Computed values

[r2SCAN+rVV10] Cl diffusion in bulk Rh (remark: the same calculation in r2SCAN missed its lab check): energy of substitutional Cl above the most favourable Cl configuration there = 0.00 eV, energy of the Cl_Rh–V_Rh pair relative to the most stable Cl state there = 0.60 eV
[DFT (PBEsol)] Cl diffusion in the fcc Ir matrix, away from grain boundaries (remark: the same calculation in r2SCAN missed its lab check): energy of substitutional Cl above the most favourable Cl configuration there = 0.00 eV, energy of the Cl_Ir–V_Ir pair relative to the most stable Cl state there = 0.20 eV